Computed values

## NiSc2Se5 (space group P-3m1)
r2SCAN+rVV10 results
energy of formation: -1.3 eV per atom

## monoclinic iron rhenium fluoride FeReF7 (space group P21)
r2SCAN+U+rVV10 results
volume: 13 Å³ per atom